Simulation summary

## BaCdInBi2 [P63/mmc]
r2SCAN+rVV10 results
B0: 36 GPa

## manganese dioxide [I4/m]
r²SCAN results
B0: 145 GPa
experiment: MnO2 (pyrolusite, P42/mnm): bulk modulus 260 GPa (isothermal)